Computed values

RPBE + harmonic transition-state theory on rescaled r2SCAN geometries and vibrations predicts that Br_{i} migration in CuAl2 (copper dialuminide) (I4/mcm) (∥ [001] (fastest axis), P_HBr = P_H2 = 1 bar, dilute behavior assumed, formation of compound phases excluded) (remark: not checked against measurements; the small cell strains the interstitial, raising its energy; the small cell strains the saddle, raising its energy; the whole cell distorts at a saddle, so it may depend much on the cell's size; one saddle of the network is mostly a move of host atoms, with an assumed prefactor; one hop wasn't confirmed by a DFT saddle, so a barrier may be higher) has a common logarithm of the permeability coefficient in atoms per metre per second at 100 °C of -36.1, a common logarithm of the permeability coefficient in atoms per metre per second at 400 °C of -12.3 and a common logarithm of the permeability coefficient in atoms per metre per second at 800 °C of -1.1.
PBEsol + harmonic transition-state theory on rescaled r2SCAN geometries and vibrations predicts that H_{i} migration in TiAl (titanium aluminide) (P4/mmm) (tunneling neglected, fastest direction, which lies in the (001) plane, at 1 bar H2, assuming a dilute solution and no compound formation) (remark: not checked against measurements; run without spin, though r2SCAN would give the crystal moments) has a common logarithm of the permeability coefficient in atoms per metre per second at 800 °C of 17.6.
r2SCAN+rVV10 + harmonic transition-state theory on rescaled r2SCAN geometries and vibrations predicts that O_{i} migration in TaN (tantalum nitride) (P-6m2) (parallel to [001] (fastest direction), O2 pressure of 1 bar, dilute-solution approximation, ignoring compound precipitation) (remark: not checked against measurements; a lower path may have been missed) has a common logarithm of the permeability coefficient in atoms per metre per second at 100 °C of -39.9, a common logarithm of the permeability coefficient in atoms per metre per second at 400 °C of -14.2 and a common logarithm of the permeability coefficient in atoms per metre per second at 800 °C of -2.3.
r2SCAN+rVV10 + harmonic transition-state theory on rescaled r2SCAN geometries and vibrations gives P_{i} migration in RuAl (ruthenium aluminide) (Pm-3m) (P_PH3 = P_H2 = 1 bar, hypothetical dilute solution with compound formation suppressed) (remark: not checked against measurements) a common logarithm of the permeability coefficient in atoms per metre per second at 100 °C of -17.3, a common logarithm of the permeability coefficient in atoms per metre per second at 400 °C of 0.6 and a common logarithm of the permeability coefficient in atoms per metre per second at 800 °C of 9.1.